PBE0-D3(BJ)//ωB97X-D3(BJ) run on YBr⁻ + O dissociation channel of electron attachment to an isolated YOBr molecule (remark: not checked against measurements) finished: thermochemical threshold energy at 0 K = 5.90 eV
RPBE run on CsCl-type RuAl(110) / L12 Al3Sc(111) junction, from bottom to top, interface supercell of 12:5 surface cells, strain no more than 1.6%, close-packed rows 19° off those of the crystal before (remark: the same calculation in r2SCAN missed its lab check; an idealized interface) finished: work of adhesion (between the lower RuAl and the upper Al3Sc) = 2.80 J/m²
B2GP-PLYP-D3(BJ)//ωB97X-D3(BJ) run on gas-phase dissociative electron attachment e⁻ + SnMe3F → SnMe3 + F⁻ (remark: not checked against measurements) finished: thermochemical threshold energy at 0 K = 1.95 eV
rev-vdW-DF2 run on flake-C13 adsorbed on Ru(10-15), flake-C13: three fused rings of six bare carbon atoms, around one that they share finished: net Bader charge on the adsorbate = -2.58 e, work function change on adsorption (one adsorbate per 1.69 nm²) = 0.26 eV, highest harmonic wavenumber of the adsorbate = 1280 cm-1
r²SCAN+rVV10 run on Mg/Hf co-doped rocksalt AlN with 8.33% Mg and 8.33% Hf on the cation sites, zero stress, one Al40Mg4Hf4N48 special quasirandom structure (SQS) finished: effective coordination number of N = 5.9, mean bond length of N = 2.051 Å
B2GP-PLYP-D3(BJ)//ωB97X-D3(BJ) run on gaseous AlMe2(OAc), name: (acetato)dimethylaluminium (remark: not checked against measurements) finished: vertical ionization energy = 9.68 eV, adiabatic ionization energy = 8.80 eV
DD-PBE0 on HSE06 geometries run on 4H-carborundum, O–As complex (O_{i}–As_{Si}), 4H polytype, charge 0, spin 1/2, on the quasi-cubic site of Si, about C1 symmetry, nucleus: Si with 1 O at 1.63 Å and 3 C at 1.85 to 1.87 Å, with the most spin (remark: this charge is never the stable one; probably depends on the cell's size) finished: net spin on the atom (in its Voronoi cell) = 0.179 electrons
HSE06 on r²SCAN geometries run on amorphous phase of In-Ga-Zn-O with 1:4:1 cation stoichiometry, In atom (neighbours O at 2.09, 2.09, 2.14, 2.25 and 2.41 Å; nearest metal Ga at 3.13 Å; 4.89 Å from the defect) at an O vacancy (charge +1; the missing O was bonded to 3 Ga; nearest metals Ga at 1.8 Å, Ga at 2.0 Å, Ga at 2.2 Å, Zn at 2.9 Å and Ga at 2.9 Å) (remark: a learned potential made the glass; it may ionize in a larger cell; this form is never the stable one in HSE06) finished: net s spin on the atom (in its PAW sphere) = 0.003 electrons, net p spin on the atom (in its PAW sphere) = 0.000 electrons, net d spin on the atom (in its PAW sphere) = 0.000 electrons
r²SCAN+rVV10 run on bare α-Al2O3 (0001) substrate, C atom (bonded to 3 H and C, and to Al of the surface) of intact adsorbed GaEt3, 0.73 nm⁻² coverage (remark: at best metastable, as a reacted form is lower) finished: shortest bond length C-H = 1.09 Å, longest bond length C-H = 1.11 Å, bond length C-C = 1.54 Å, bond length C-Al (to the surface) = 2.35 Å, height above the adsorbate-free surface's top heavy atom = 2.5 Å
DFT-r2SCAN run on interstitial H in amorphous In-Ga-Zn oxide (In:Ga:Zn = 2:1:1), mean over O sites bonded to 2 Ga + 1 Zn (remark: a learned potential made the glass; not checked against measurements) finished: energy relative to the average O site (charge +1) = 0.08 eV
DLPNO-CCSD(T)/CBS//B3LYP-D4 plus ωB97M-V/SMD solvation run on Si–Si bond scission by H2F3⁻ in water for the silicon model cluster Si(SiH3)F2–SiH3, associative pathway, 3 additional explicit waters, etchant concentration 1 mol/L (remark: this method missed its lab check; the change with temperature is unreliable; rough, as its top isn't a saddle) finished: log10 of the Eyring rate per bond in s⁻¹ (80 °C, 1 mol/L of etchant) = 0.5
r²SCAN+rVV10 run on H-saturated Si(100)-2×1 (two H per dimer, one on each Si), band of the Si-H stretch of SiH bonded to three Si (4 modes per cell) at the reacting site before the step Si-H* + SiCl4 → Si-SiCl3* + HCl, 1.2 nm² surface cell finished: harmonic wavenumber (intensity-weighted mean) = 2158 cm-1, anharmonic wavenumber (Morse estimate) = 2077 cm-1, harmonic wavenumber with D in place of H = 1552 cm-1